First-principles data

Diffusion of interstitial Ta in hexagonal zirconium boride (ZrB2) in P6/mmm, #191 was studied in optB86b-vdW on r²SCAN geometries (remark: not checked against measurements; may not be converged with the cell's size), where its dissolution energy of Ta at the rate-limiting saddle point (reference: bulk tantalum) equals 14.72 eV.
Within DD-r²SCAN + one-dimensional multiphonon theory with HSE06 coupling, a substitutional Re impurity at the Ga site in monoclinic gallium sesquioxide (on the Ga site with 6 O neighbours at a mean 2.00 Å, net spin 2 μB at charge +2 and 3 μB at charge +1) (remark: the carrier changes its orbital on the way; other routes probably dominate; such values missed their lab check badly, and real capture can be far faster) is found to have a σn(T = 300 K) for direct multiphonon capture of an electron at a defect of charge +2 of 1.8e-24 cm².
The reaction O-H* + Ti(NEtMe)4 → O-Ti(NEtMe)3* + HNEtMe (first ligand exchange) on hydroxylated anatase TiO2(001) with 4.7 terminal OH/nm² (1.28 nm² cell) was studied in HSE06-D3(BJ)//r²SCAN+rVV10 (remark: not checked against measurements), where its reaction energy from separated reactants to separated products equals -1.87 eV, its reaction energy for the lowest-energy site found, between separated reactants and separated products equals -1.94 eV, its E_rxn with the gaseous product still adsorbed, relative to the separated reactants equals -1.86 eV and its desorption energy of the gas-phase product equals -0.01 eV.
Within r2SCAN meta-GGA, H_i in a-Sn-Zn-O (Sn:Zn = 1:1) (charge +1, as a hydroxyl whose O is bonded to Zn at 1.91 Å, Zn at 1.99 Å, Zn at 2.11 Å, with the next O 1.59 Å from H) (remark: a learned potential made the glass; this method's wavenumbers just missed their lab check) is found to have an O-H stretching vibration wavenumber without anharmonic correction of 3023 cm^-1, an interatomic distance of the O–H bond of 0.999 angstrom and a Bader charge of H of 0.63 e.
a slab model of the monoclinic Hf0.5Zr0.5O2 (001) surface (P21/c, free-standing, 6 cation layers) (Hf and Zr in alternate planes, 2×1 cell, bare, doped with 1 N for O and 1 F for O per 53 Å² cell, dopants in the outermost cation layer at the face with the lower vacuum level before doping) was studied in r²SCAN+rVV10 (remark: not checked against measurements), where its average cation coordination of N equals 4, its average bond length d_avg at the N site equals 2.140 angstrom, its average Bader charge of N equals -1.63 e, its average cation coordination of F equals 1, its average bond length d_avg at the F site equals 2.000 angstrom and its average Bader charge of F equals -0.78 e.
A freestanding (100) thin film (t = 0.52 nm) of cubic nickel (Ni) in Fm-3m, #225 (3 atomic layers, 300 K, current along [011]) was studied in RPBE on rescaled PBEsol geometries (remark: not checked against measurements), where its ballistic conductance per unit width equals 11.5 G₀/nm, its conductance per unit cross-section in the ballistic limit equals 1.67 ×10¹⁵ S/m², its conductance per unit cross section relative to bulk in the ballistic limit equals 0.955, its conductivity ratio σ/σ_bulk assuming equal, constant relaxation times equals 0.963 and its relative contribution of the majority spin channel to the total ballistic conductance equals 33 %.
F on O's site next to a vacancy of Mg in MgO in Fm-3m (charge 0, spin 1/2, about C4v symmetry, nucleus: Mg with 6 O at 2.01 to 2.23 Å, 2.23 Å from the atom with the most spin) was studied in PBEsol on HSE06 geometries (remark: HSE06, which gave the structure, may spread the hole too far; the isotropic part lacks core polarization), where its ²⁵Mg isotropic hyperfine coupling constant equals 2.75 MHz and its ²⁵Mg axial hyperfine parameter b (A∥ = a + 2b) equals -0.50 MHz.
The band of the C-C stretch of CH3 bonded to C (mixed with the N-C stretch of CH3 bonded to N; the higher in wavenumber of 2 such; one mode per cell) at the reacting site before the step (O)2Hf(NEtMe)2* + H2O → (O)2Hf(NEtMe)(OH)* + HNEtMe (earlier: Hf(NEtMe)4 binds at O-H and loses NEtMe as HNEtMe, then the grafted group loses NEtMe as HNEtMe to another O-H) on amorphous SiO2 with 4.1 OH per nm² (1.5 nm² cell) was studied in r²SCAN+rVV10 (remark: such values missed their lab check in r2SCAN+rVV10; one small patch, and a learned potential made the glass), where its harm. freq. equals 1047 cm^-1.